First-principles data

According to LAK, Nowotny–Juza LiCdP has a cell volume per atom of 19.8 Å^3/atom.